{"formula": "interstitial H near the interface of pseudomorphic Si0.5Ge0.5 on Si(001)", "case": "7.4 Å into the Si0.5Ge0.5 from interface 1, bonded to 1 Ge + 1 Si at charge +1, bonded to 1 Si at charge -1", "xc": "HISS", "remark": "one site in one model; shallow levels aren't counted", "preferred charge state in the p-type limit (Fermi level at the Si₀.₅Ge₀.₅ VBM) [e]": 1, "stable charge q at the Si₀.₅Ge₀.₅ conduction-band edge Fermi level position [e]": -1}